Calculated properties

* gallium sesquisulfide (space group I4_1md, No. 109), substitutional germanium impurity at the gallium site, 1 in 16: r²SCAN+rVV10 energy of substitution 2.3 eV
* LaScCu4 (space group P6/mmm, No. 191), (10-10) surface, 7.3 Å film: rev-vdW-DF2 vacuum work function 4.0 eV